Calculated properties

At the GLLB-SC level, a 2D slab of BiInSe3 (space group No. 160) (3 ML) shows a hole effective mass (harmonic mean over directions) of 0.642 m_e.
At the rSCAN level, Mg3Au (space group No. 194) shows a density of states within about 0.4 eV of the Fermi energy of 0.295 states/eV per atom.
At the r²SCAN level, N substituting for O (site 4 of 4) in BaSrTi2O6 (space group P4mm) (16.7% N) shows a net spin magnetic moment per cell of 1 μB.
According to PBE+D3(BJ), a neutral tellurium vacancy defect (next to 6 Bi) in ordered Bi2S1.5Te1.5 (space group No. 1) (supercell size: 30 atoms, reference: pure elements) has a ΔEf of 1.56 eV.
At the PET-OMAD-S (machine-learned potential) level, a neutral selenium vacancy defect in a sheet of NbSe2 (36-atom host supercell, Se-rich regime) shows a ΔEf of 2.52 eV.
At the LDA level, NaLi2H3(10-10) (space group No. 164) (5.3 Å thick layer) shows an electron affinity χ of 2.06 eV.
According to MACE-MPA-0+D3(BJ) (machine-learned potential), a 2D slab of ordered W0.5Mo0.5Te2 (space group No. 8) (4 ML) has a cleaving energy of 0.56 J m-2.
At the HSE06@PBE level, a (001) slab of MgO (ca. 8 Å thick) shows a calculated bandgap of 5.15 eV.
According to PBE+D3(BJ), a 2D slab of GaS (space group No. 166) (2 ML) has an ionization potential of 5.95 eV. When GaS (P63/mmc) is measured, the ionisation energy is 6.5 eV.
At the GGA-PBEsol level, Hf7ZrN8 (space group P-6m2) shows a density of states within about 0.4 eV of the Fermi energy of 0.239 states/eV per atom.
According to GGA-PBEsol, a neutral lithium vacancy defect in Li2PtH4 (space group No. 139) (supercell size: 28 atoms, reference: pure elements) (remark: doubtful) has a ΔEf of 3.82 eV.
According to LDA, a 2D slab of ordered HfSSe0.5Te0.5 (space group No. 6) (2 ML) (remark: doubtful) has a density of states within about 0.2 eV of the Fermi energy of 0.124 states/eV per atom.